## thermal ALD cycle Ru(tmm)(CO)<sub>3</sub> / purge / H<sub>2</sub>O / purge for Ru on Ru(10-11), doses: 10 Pa for 2 s then 100 Pa for 10 s, with 5 s purges, tmm: trimethylenemethane
a mean-field microkinetic model on r2SCAN+rVV10//rev-vdW-DF2 (worse than guessing on published processes) results
remark: this model missed its lab check; the model has no sink for the precursor's carbon, so any that stays limits growth
minimum temperature of the ALD window, scanned from 50 to 400 °C: 300 °C

## thermal ALD of Rh on Rh(211) from Rh(CH2CHCHCH2)Cp, then HCOOH, doses: 10 Pa for 2 s then 100 Pa for 10 s, with 5 s purges
a mean-field microkinetic model on r2SCAN+rVV10//rev-vdW-DF2 (worse than guessing on published processes) results
remark: this model missed its lab check; every site acts as a step edge in the model; the precursor already loosens a ligand as it lands; the model has no sink for the precursor's carbon, so any that stays limits growth; the slab's lower magnetic state isn't used
minimum temperature of the ALD window, scanned from 50 to 400 °C: 375 °C